Calculated properties

HSE06 gives the point defect Cl_O in orthorhombic La2TiO5 (direct coordinates 0.26 0.25 0.38, Wyckoff symbol 4c) a transition level below conduction band (0/-1) of 0.90 eV.
r2SCAN predicts that Rb3BiF7 [Cm] has an electron density of states mass of 10 m_e, an effective density of conduction states at 300 K of 7.9e+20 per cm³, a hole mass of 18 m_e, a hole density of states mass of 14 m_e, an effective density of valence states at 300 K of 1.4e+21 per cm³ and a distance to the next valence band of its spin of 1.48 eV.
r2SCAN gives Rb2KHgF6 [P-1] a field gradient Vzz (Hg) of -17.1 ×10²¹ V/m², a field gradient's asymmetry (Hg) of 0.14, a quadrupole coupling size (Hg) of 160 MHz and a highest NQR line (Hg) of 80.5 MHz.
r2SCAN gives orthorhombic Zn2NF [Pna21] a rms displacement at 298 K (Zn, a) of 0.116 Å, a rms displacement at 298 K (Zn, b) of 0.123 Å, a rms displacement at 298 K (Zn, c) of 0.113 Å, a rms displacement at 298 K (N, a) of 0.096 Å, a rms displacement at 298 K (N, b) of 0.115 Å and a rms displacement at 298 K (N, c) of 0.101 Å.